According to PBEsol on r2SCAN geometries, the recoil ejection of Cl from the surface of silicon (100) (clean p(2×2) asymmetric-dimer starting surface, HCl uptake 3.4 nm⁻²) (kick along the outward normal to the Cl atom, which has 1 Cl-Si bond to the surface and is outermost, 1.18 nm² cell at 0 K) (remark: the same calculation in r2SCAN missed its lab check on differences between elements' cohesive energies) has an unrelaxed removal energy of neutral Cl (all atoms fixed) of 4.38 eV. At the RPBE on r2SCAN geometries level, the recoil ejection of SiCl3 from the surface of H-passivated Si0.5Ge0.5(100)-2×1 (one H on every dimer atom) after an uptake of 4.9 HCl/nm² (kick along the outward normal to the group SiCl3 as a whole, which has 1 Si-Ge bond to the surface and whose Si lies 1.18 Å below the highest atom, 1.22 nm² cell at 0 K) (remark: not checked against measurements) shows a single-point removal energy of neutral SiCl3 with no geometry optimization of 2.15 eV.